GGA-PBEsol gives TaNbN2 (Cmc21) a volume per atom of 10.6 A^3/atom.
MACE-MPA-0 (machine-learned potential) predicts that Te substituting for Br in a sheet of NiBr2 (1 in 24) has a substitutional energy of 0.88 eV.
GGA-PBEsol predicts that rhombohedral NaTlF2 (R-3m, no. 166) has a volume per atom of 16.2 A^3/atom.
rev-vdW-DF2 gives a 2D sheet of 3R-tungsten(IV) sulfide (R3m, no. 160) (3 ML) a cleaving energy of 0.43 J m-2.